Simulation summary

compound, space group, system, experiment, theory, remark, result
tetragonal MgIn2, I4/mmm, uniaxial strain ∥ [110]: +4.5%, -, vdW-DF-cx, -, average volume per atom 24.3 Å^3/atom
cubic V3NiN, Pm-3m, -, -, DFT (PBEsol), -, density of states within about 0.2 eV of the Fermi energy 0.956 states/eV per atom; Voigt–Reuss–Hill shear modulus 108.2 GPa; aggregate Young's modulus Y (VRH) 283.8 GPa; c11 455.2 GPa; c12 148.5 GPa; c44 85.43 GPa
orthorhombic Mg3MnO4, Cmmm, -, -, DFT (r2SCAN), not the ground state, computed VBM–CBM gap 2.06 eV
YPd, Cmcm, -, "YPd (phase not stated): formation enthalpy = -190 kJ/mol, or -0.984 eV/atom (298 K, high temperature calorimetry)", PET-MAD-S 1.6 (machine-learned potential), -, E_form -0.94 eV per atom
orthorhombic CoNiSi, Pnma, -, -, mTASK, -, computed VBM–CBM gap 0.00 eV
tetragonal niobyl phosphate, P4/nmm, -, -, hybrid DFT (HSE06), -, computed direct band gap 5.289 eV
Mg4SnTe5, Imm2, -, -, DFT (r2SCAN), doubtful, m_h* (harmonic average over directions) 1.451 mₑ
hexagonal MoCoGaC, P-6m2, -, -, DFT (PBEsol), -, softest optical mode frequency at q = 0 (negative if unstable) 84.24 cm^-1
monoclinic TaWZrS6, Cm, -, -, r2SCAN+D3(BJ), -, density of states within about 0.2 eV of the Fermi energy 0.346 states/eV per atom
trigonal lithium rubidium molybdate, P31c, "(0001) biaxial strain, ε = +0.5%", -, DFT (PBEsol), doubtful, electron band mass 4.50 mₑ
rhombohedral PtNi3S6, R32, -, -, DFT (r2SCAN), -, density of states within about 0.4 eV of the Fermi energy 0.560 states/eV per atom; E − E(R3 ordering) 4.785 meV atom⁻¹
orthorhombic C4H3IN2, Pnma, -, -, PBEsol+D3(BJ), doubtful: it includes the strain energy of another functional's geometry, E_form 0.02 eV per atom
tetragonal Tl2PBi, I-42d, +1.5% shear deformation between [001] and [110], -, DFT (r2SCAN), -, avg. NN distance r_NN 2.725 Å; shortest center-to-vertex distance in the Tl coordination polyhedron 2.646 Å; longest center-to-vertex distance in the Tl coordination polyhedron 2.975 Å
cubic NiPt3Si8, Pm-3m, -, -, DFT (PBEsol), doubtful: two programs disagree under PBEsol, optical constant n at 193 nm 1.961
orthorhombic bismuth orthoniobate, Cmc21, "+1.5% (001) biaxial strain, out-of-plane dimension fixed", unstrained BiNbO4 (phase not stated): band gap = 3.5 eV, r2SCAN+rVV10, -, computed VBM–CBM gap 2.75 eV
monoclinic Sc4SnTe4, C2/m, -, -, DFT (PBEsol), -, computed VBM–CBM gap 0.00 eV